Computed values

crystal & symmetry & case & method & result \\
\hline
Mn3N2 & P4/mmm, no. 123 & Zn_Mn defect (5-fold site), 1/24 substitution & PBEsol+DMFT & maximum PM-phase persistent d-shell moment 4.257 μB; largest equal-time local magnetic moment of any d shell 4.352 μB \\
NiPd2CoFe4 & P4/mmm, no. 123 & - & PBEsol+DMFT & maximum PM-phase persistent d-shell moment 2.541 μB; largest equal-time local magnetic moment of any d shell 2.766 μB \\
PdFe3Ti4 & P4/mmm, no. 123 & - & PBEsol+DMFT & maximum PM-phase persistent d-shell moment 0.478 μB; largest equal-time local magnetic moment of any d shell 1.798 μB \\
MoVN & P4/nmm, no. 129 & (100) surface plane, t_film = 5.8 Å & PBEsol+DMFT & maximum PM-phase persistent d-shell moment 0.429 μB; largest equal-time local magnetic moment of any d shell 1.838 μB; mass enhancement m*/m 1.325 \\